Simulation summary

When PtReSe4 (platinum rhenium selenide) (P3m1, #156) (at p = 1.5 GPa) is calculated with MS2, the net magnetization is 0.2 Bohr magnetons per atom.

We ran LDA (VWN) on the Co-Cu-Al compound CoCu2Al2 (R3m, #160) (+2% (0001) biaxial strain) and found that its net magnetization is 0.2 Bohr magnetons per atom.

When a sheet of VPd5Br2 is calculated with DFT (PBE), the net magnetization is 0.1 Bohr magnetons per atom.

When the Pt-Mn compound PtMn3 (Pm-3m, #221) (at the lattice parameters of PtNi3) is calculated with DFT (PBEsol), the net magnetization is 0.4 Bohr magnetons per atom.

When Mn4FeNiB4 (manganese iron nickel boride) (C2/m, #12) (at the lattice parameters of W4FeNiB4) is calculated with revPBE, the net magnetization is 1.3 Bohr magnetons per atom.

We ran rSCAN on TaMnFe4 (P63mc) and found that its net magnetization is 1.9 Bohr magnetons per atom.

When Li3CuF6 (Pna21) is calculated with LAK, the net magnetization is 0.2 Bohr magnetons per atom.

When the Cr-Mo-Ni compound CrMoNi6 (Pmm2, #25) is calculated with DFT (PBEsol), the net magnetization is 0.2 Bohr magnetons per atom.

When Cr2HfTiN4 (chromium hafnium titanium nitride) (P2/m, #10) (shear strain of +1.2% between the [100] and [010] directions) is calculated with DFT (PBE), the net magnetization is 0.5 Bohr magnetons per atom.

When the Mn-Zn compound MnZn3 (P4/mmm, #123) is calculated with vdW-DF2, the net magnetization is 0.0 Bohr magnetons per atom.

When VNb2TaO8 (vanadium niobium tantalum oxide) (P2/m, #10) (uniaxial [100] strain of +2%) is calculated with BLYP (remark: doubtful), the net magnetization is 0.2 Bohr magnetons per atom.

We ran DFT (PBE) on MnFe2CoB2 (manganese iron cobalt boride) (Cm, #8) (-0.8% (001) biaxial strain) and found that its net magnetization is 0.9 Bohr magnetons per atom.